DFT results

Within Boltzmann transport at a constant relaxation time (r2SCAN's bands fitted to HSE06's, with spin-orbit coupling), trigonal YAgTe2 (P3m1, #156) (temperature: 600, bands: hse06, doping: 20) is found to have a Seebeck coefficient at 600 K and a hole concentration of 10²⁰ cm⁻³ in the constant relaxation time approximation of 167 uV/K, an inertial (conductivity) effective mass at 600 K with 10²⁰ holes/cm³ of 0.50 m₀, a complexity factor Nv*K* at a hole doping level of 10²⁰ cm⁻³ and T = 600 K of 1.9, a power factor S²σ at optimal hole doping at 600 K for a relaxation time of 10 fs of 16.5 μW/(cm K²), a (S²σ)_max for hole doping along the highest-PF axis (CRTA, τ = 10 fs, T = 600 K) of 20.2 μW/(cm K²) and a ratio of the maximum p-type power factor along the best axis to the worst-axis power factor at the same carrier concentration and 600 K of 1.4.